Compound  System  Method  Bader charge of the reacting Cl atom at the transition state [e]
bare Mo(110)  reaction MoCl5 → MoCl4* + Cl* at a full inhibitor layer of butylamine (bound by BuNH2 → C4H10N* + ½ H2; 5.9 per nm²), less one molecule per cell,, 1.54 nm² cell  r²SCAN+rVV10  -0.66